| crystal | symmetry | method | remark | mixing enthalpy with respect to I4/mmm Mg3Al and I4/mmm Au3Al [meV/atom] |
|---|---|---|---|---|
| Al1 Au2 Mg1 | No. 139 | RPA@r2SCAN | doubtful: the cell and its end members may not have kept one structure | -324.0 |